Simulation summary

When CC(CF₃)O(a) → CF₃CO(a) + C(a) on the ruthenium (0001) surface is calculated with RPBE//rev-vdW-DF2, the activation barrier from the adsorbed reactant is 0.57 eV.

When the surface reaction MoOCl₄_ads → MoOCl₃_ads + Cl_ads on Mo(110) with 14.3 × 10¹⁴ cm⁻² of preadsorbed Zn (1.12 nm² surface supercell) is calculated with RPBE//rev-vdW-DF2 (remark: DFT didn't follow the whole path), the activation barrier from the adsorbed reactant is 0.52 eV and the energy of the transition state relative to the gas-phase reactant is -0.49 eV.

We ran r²SCAN+rVV10//rev-vdW-DF2 on the reaction Rh(acac)(CO)2* → Rh(acac)(CO)* + CO* on Rh(211) (acac: acetylacetonate) (remark: the same calculation in rev-vdW-DF2 missed its lab check; the slab's lower magnetic state isn't used) and found that its activation barrier from the adsorbed reactant is 0.13 eV and its energy of the transition state relative to the gas-phase reactant is -4.64 eV.

We ran r²SCAN+rVV10//rev-vdW-DF2 on the surface reaction HCO_ads → CO_ads + H_ads on single-crystal Ir(211) (remark: the same calculation in rev-vdW-DF2 missed its lab check; the saddle is mainly another motion than the bond's breaking) and found that its activation barrier from the adsorbed reactant is 0.57 eV.